Calculated properties

Calculations on AlEt3 adsorbed on TiN(111), with a full layer of O in the places of the next N, and H on one O in three (coverage 1.08 per nm², intact) with vdW-DF2 (remark: not checked against measurements; an idealized termination; counts from the monomer, though the vapour can be largely dimers) yield an adsorption energy (negative if bound) of -1.23 eV.
With DD-PBE0 + transition-state theory with r2SCAN prefactors, we obtain for missing oxygen atom in amorphous In-Ga oxide with an In-to-Ga atomic ratio of 3:1 (180-atom sample no. 3) (remark: a learned potential made the glass; not checked against measurements) an activation energy of the defect's diffusivity (charge +2, 100 to 400 °C) of 1.27 eV and a log10 of the diffusivity's Arrhenius prefactor in cm²/s (charge +2, 100 to 400 °C) of -1.3.